{"compound": "PdNiAu6 (1 0 0)", "space_group": "I4/mmm", "system": "4.0 Å thick layer", "method": "HISS", "calculated E_gap [eV]": 0.00}
{"compound": "Rb3O4F", "space_group": "I4/mmm", "system": "(100) surface, 6.1 Å film", "method": "DFT-LDA", "calculated E_gap [eV]": 0.00}
{"compound": "Ag4SiO4", "space_group": "P42/n", "system": "(001) surface, 9.3 Å film", "method": "HSE12s", "calculated E_gap [eV]": 1.54}
{"compound": "pyrite-type SnN2", "method": "r2SCAN meta-GGA", "calculated E_gap [eV]": 1.61}
{"compound": "HfZrTa2Si2", "system": "(100)-oriented film, thickness ~8 Å, Ti replacing the outermost Ta atoms", "method": "GGA-PBEsol", "calculated E_gap [eV]": 0.00}
{"compound": "Ti5Fe4Ga (1 0 1)", "space_group": "P4/mmm", "system": "11.5 Å thick layer", "method": "HSE06 hybrid DFT", "calculated E_gap [eV]": 0.00}
{"compound": "In2Ga4As3Sb3 (10-10)", "space_group": "P31m", "system": "12.7 Å thick layer", "method": "HSE06 hybrid DFT", "calculated E_gap [eV]": 1.19}
{"compound": "VB3", "space_group": "C2/m", "method": "HSEsol", "calculated E_gap [eV]": 0.00}